Calculations on cristobalite-type BAsO4 [I-4] (at 2.5 GPa) with HSE06+D3(BJ) yield a theoretical bandgap of 6.46 eV.